First-principles data

- monolayer α-In2Se3, at +2% biaxial strain, in a form with sixfold metals and the middle anion moved towards a lower metal, on the polar form's lattice: r²SCAN+rVV10 (remark: not checked against measurements) total energy referenced to the polar state 56.38 meV per 5-atom cell
- an α-In2Se3-type monolayer of Ga2Se3, at -2% biaxial strain, in a form with sixfold metals and the middle anion moved along a lattice vector, on the polar form's lattice: DFT (r2SCAN) (remark: not checked against measurements) total energy referenced to the polar state 54.16 meV per 5-atom cell